| Formula | Space group | System | Method | Remark | Result |
|---|---|---|---|---|---|
| vacancy-ordered double perovskite rubidium hexabromotellurate | Fm-3m, No. 225 | point defect V(Br) (q = 0), 36-atom cell | r2SCAN meta-GGA | - | net spin moment of the cell 0.999 μB; largest spin moment on one atom 0.358 μB |
| Al8As7Sb | C2 | Sn substituting for As (site 1 of 4), 3.57% Sn | DFT (PBEsol) | doubtful: the moment doesn't fit the electron count, so bands are partly filled on this k-mesh | net spin moment of the cell 0.742 μB; largest spin moment on one atom 0.071 μB |
| BaMn2Sb2 | I4/mmm | Sr substituting for Ba, 1 in 5 | DFT (PBEsol) | doubtful | net spin moment of the cell 0.000 μB |
| orthorhombic potassium niobate | - | point defect V(O) (q = 0) (5-fold site), 30-atom cell | DFT (PBEsol) | doubtful: the moment doesn't fit the electron count, so bands are partly filled on this k-mesh | net spin moment of the cell 0.501 μB; largest spin moment on one atom 0.081 μB |
| In4 N3 P1 | P-43m, No. 215 | point defect P(i) (q = 0), 32-atom cell | r²SCAN+D4 | doubtful | net spin moment of the cell 0.414 μB; largest spin moment on one atom 0.025 μB |
| orthorhombic magnesium silicon nitride | Pna2_1, No. 33 | point defect V(Mg) (q = 0), 32-atom cell | DFT (PBEsol) | - | net spin moment of the cell 2 μB; largest spin moment on one atom 0.466 μB |
| 4H-silicon carbide | P6_3mc, No. 186 | point defect C(i) (q = 0), 72-atom cell | r2SCAN meta-GGA | - | net spin moment of the cell 2 μB; largest spin moment on one atom 0.241 μB |
| Ge1 Si2 | P-1, No. 2 | point defect V(Ge) (q = 0) (next to 2 Ge and 2 Si), 24-atom cell | PBE+D2 | - | net spin moment of the cell 0.035 μB; largest spin moment on one atom 0.006 μB |
| ordered Hf0.5Zr0.5GeO4 | I-4, No. 82 | point defect V(Ge) (q = 0) (site 2 of 2), 24-atom cell | DFT-LDA | - | net spin moment of the cell 3.999 μB; largest spin moment on one atom 0.569 μB |
| Al2 As7 Ga3 In2 | P1, No. 1 | point defect V(As) (q = 0) (next to 3 Al and 1 In), 28-atom cell | HSE06 hybrid DFT | doubtful | net spin moment of the cell 0.000 μB; largest spin moment on one atom 0.000 μB |
| Sc2GaAlO6 | R3 | neutral Al vacancy, 40-atom cell | r2SCAN meta-GGA | - | net spin moment of the cell 3 μB; largest spin moment on one atom 0.485 μB |
| SnSiO4 | P-421m | neutral Si vacancy, 24-atom cell | mBJ | - | net spin moment of the cell 4 μB; largest spin moment on one atom 0.760 μB |
| In3GaAl2N6 | P3m1 | Zn substituting for In (site 3 of 3), 1 in 9 | HSE06 hybrid DFT | doubtful | net spin moment of the cell 0.111 μB; largest spin moment on one atom 0.022 μB |
| Mo1 S5 Se1 W2 | - | point defect Bi(S) (site 4 of 5) in a sheet, 1 in 15 | HSE06@PBE | - | net spin moment of the cell 0.999 μB; largest spin moment on one atom 0.180 μB |
| ordered Ge0.5Si0.5O2 | Cmmm, No. 65 | point defect Ta(Ge), 1 in 4 | DFT (PBEsol) | - | net spin moment of the cell 0.968 μB; largest spin moment on one atom 0.640 μB |
| CsHSO4 (cesium hydrogen sulfate) | P2_1/c, No. 14 | point defect F(O) (site 3 of 4), 1 in 16 | mBJ | - | net spin moment of the cell 1 μB; largest spin moment on one atom 0.326 μB |